PBE predicts that LaIr3Si2 (No. 191) (-3% (0001) biaxial strain) has an energy relative to the unstrained cell of 35.62 meV/atom and a mean in-plane stress, positive in tension of -11.62 GPa.
PBEsol gives SmCa (No. 123) a density of 4.194 g/cm³, a mean distance to the nearest neighbour of 3.647 Å, a lattice constant a of 3.647 Å, a lattice constant c of 5.667 Å and a mean distance from the Ca site to its 12 nearest neighbours of 3.770 Å.
SevenNet-0+D3(BJ) (machine-learned potential) gives ordered Mg0.25Zn0.75O (No. 156) (-1.5% (10-10) biaxial strain) an energy relative to the unstrained cell of 2.847 meV/atom and a mean in-plane stress, positive in tension of -2.500 GPa.
PBE+D3(BJ) predicts that ScB5N6 (Amm2) has a volume of 9.5 Å³ per atom.
PBEsol predicts that Ti3Nb2Ru5 (P2/m) has a density of states within about 0.2 eV of the Fermi level of 0.678 states/eV per atom.
PBEsol predicts that a two-dimensional structure of AsNbS4 has a density of states within about 0.2 eV of the Fermi level of 0.151 states/eV per atom.
LDA+SOC gives ordered Si0.5Ge0.25Sn0.25 (No. 156) (at 1 GPa) a volume of 23.1 Å³ per atom.
rSCAN predicts that YSi2 (P6/mmm) (+3% biaxial strain in the (0001) plane, other dimensions held) has a density of states within about 0.2 eV of the Fermi level of 0.587 states/eV per atom, an energy relative to the unstrained cell of 21.75 meV/atom and a mean in-plane stress, positive in tension of 5.959 GPa.